Calculated properties

Al4SbAs3 (space group P-43m); PBEsol; hole mass (harmonic mean over directions) 0.196 m_e; shear modulus (Hill average) 36.03 GPa; Young's modulus (Hill average) 91.56 GPa; highest zone-centre vibration of the computed cell 382.0 cm⁻¹; energy of mixing from AlSb and AlAs in the F-43m structure 27.39 meV/atom
MgZnGeO₄ (space group Imma); PBE (remark: doubtful); hole mass (harmonic mean over directions) 1.411 m_e; highest zone-centre vibration of the computed cell 707.2 cm⁻¹
Na₆ZnSe₂S₂ (space group Cmc2₁); r2SCAN; hole mass (harmonic mean over directions) 0.749 m_e; energy of mixing from Na6ZnSe4 and Na6ZnS4 in the P63mc structure 1.313 meV/atom
SnSi2O6 (space group C222); WC (remark: doubtful); hole mass (harmonic mean over directions) 1.865 m_e
orthorhombic GeSe, 2D form, 2 layers; GLLB-SC (remark: doubtful); hole mass (harmonic mean over directions) 0.226 m_e
ordered Hf₀.₅Zr₀.₅S₂ (space group C2/m), 2D form, 2 layers; GLLB-SC; hole mass (harmonic mean over directions) 0.317 m_e
Ga₂ScAl₃B₂N₈ (space group Cm); PBE (remark: doubtful); hole mass (harmonic mean over directions) 4.481 m_e
MoSeTe (space group P-3m1), 2D form, 2 layers; GLLB-SC; hole mass (harmonic mean over directions) 0.770 m_e